With GGA-PBE, we obtain for a neutral O interstitial in SnSi5Ge6 (Pm) (24-atom cell) a largest shift of a host atom of 0.461 Å.
With GGA-PBEsol, we obtain for Na3In2CoO6 (C2/m) an energy of formation of -1.56 eV/atom.
Calculations on InGaAsSb (P3m1, No. 156) with GGA-PBE yield a volume of 29.9 Å³/atom.
Calculations on the Pb4TeSSe2(1 0 0) surface (No. 139) (12.3 Å thick film) with GGA-PBEsol yield an ionization energy of 4.30 eV.
Calculations on indium replacing tin in Ti<sub>2</sub>CSn MAX phase (1 in every 8, with +1.6% equibiaxial strain parallel to (0001) in the ordered crystal's frame) with GGA-PBEsol yield a substitution energy of 0.20 eV.
With GGA-PBE, we obtain for the (11-20) surface of titanium tantalum silicide TiTaSi<sub>2</sub> (R-3m, No. 166) (film 7.2 angstroms in thickness) a density of states within about 0.2 eV of the Fermi level of 0.784 states/eV per atom.
Calculations on the niobium nitride Nb<sub>2</sub>N (P-3m1, No. 164) with RPBE yield a density of states within about 0.4 eV of the Fermi level of 0.459 states/eV per atom.
With r²SCAN, we obtain for the (0 1 0) surface of Fe<sub>3</sub>CoPdNi intermetallic (Amm2, No. 38) (film 5.5 angstroms in thickness) a largest spin moment on one atom of 3.248 μB.
With HSE06@PBE, we obtain for HgMg<sub>3</sub>S<sub>2</sub>Se<sub>2</sub>(11-20) (P3m1, No. 156) (film 4.1 angstroms in thickness) an electron affinity of 3.19 eV.
With GGA-PBEsol, we obtain for a neutral sulfur-site vacancy in a sheet of molybdenum sulfide MoS<sub>2</sub> (in-plane strain ε<sub>xx</sub> = ε<sub>yy</sub> = +1.2%, 36 atoms per cell) a height between the outermost atoms of 3.150 Å, a mean outward shift of the defect site's first shell of neighbours of -0.008 Å and a largest shift of a host atom of 0.071 Å.
With SevenNet-l3i5 (machine-learned potential), we obtain for the cesium chromium iron chloride Cs<sub>2</sub>CrFeCl<sub>6</sub> (C2/m, No. 12) a bulk modulus of 20 GPa.
Calculations on the (001) surface of Al2Cu (C2/m) (4.5 Å film) with PET-OMAD-S (machine-learned potential) yield a surface energy of 0.84 J/m2.